Within r²SCAN, the barium rhodium palladium antimonide Ba2Rh3PdSb4 (P-4m2, tetragonal) is found to have a perceptual lightness L* of 72, a redness (a*) of 1, a b* coordinate in CIELAB colour space of 15 and a chroma in the CIE L*a*b* colour space of 15.

the lanthanum niobium vanadium oxide LaNbVO6 (C2, monoclinic) was studied in r²SCAN+U shifted to the HSE06 gap, where its principal index of refraction at λ = 589 nm with vibration direction 24° from c equals 2.07, its n_b(589 nm) equals 2.17 and its refractive index at 589 nm in a direction 25° from the a axis equals 2.28.

olivine Li2ZnCl4 was studied in r²SCAN, where its DOS effective mass m_d* of the conduction band equals 0.57 mₑ, its effective density of states in the conduction band at 300 K equals 1.1e+19 per cm³, its energy difference between the first and second conduction bands equals 0.48 eV, its hole mass equals 3.1 mₑ, its valence-band density-of-states effective mass equals 4.1 mₑ and its effective density of states in the valence band at 300 K equals 2.1e+20 per cm³.

Within r²SCAN, SrPdAuZn (R3m) is found to have a closest Pd–Zn contact distance of 2.60 Å, a closest Au–Zn contact distance of 2.66 Å and a closest Sr–Pd contact distance of 3.16 Å.

AgFeCr4Se8 (F-43m) was studied in r²SCAN, where its ΔH_f equals -0.70 eV/atom.

the strontium thorium uranium nitride Sr4Th3UN8 (R-3m, rhombohedral) was studied in r²SCAN, where its N_4d(E_F) of Sr in states/(eV·Sr atom) equals 0.44, its N_6d(E_F) of Th in states/(eV·Th atom) equals 0.37, its N_5f(E_F) of Th in states/(eV·Th atom) equals 0.072, its N_6d(E_F) of U in states/(eV·U atom) equals 0.17, its N_5f(E_F) of U in states/(eV·U atom) equals 1.50 and its N_2p(E_F) of N in states/(eV·N atom) equals 0.030.

Within HSE, the cesium lead cadmium chloride Cs3Pb2CdCl9 (P-3m1, trigonal) is found to have a calculated minimum direct band gap of 3.81 eV, a calculated electronic band gap E_g with SOC included of 3.06 eV and a calculated E_g^dir (with SOC) of 3.29 eV.

Within r²SCAN+rVV10, SrPdSb (P-6m2) is found to have a bulk modulus of 61 GPa.